Simulation summary

L21 Co₂MnGe(110) surface
functional: PET-MAD, on structures that it relaxed and DFT didn't
remark: on (110), next to Co and Mn
barrier to splitting adsorbed N2 by a learned potential, which relaxed the structures: 0.73 eV
transition-state energy for splitting N2 by a learned potential, which relaxed the structures: -0.60 eV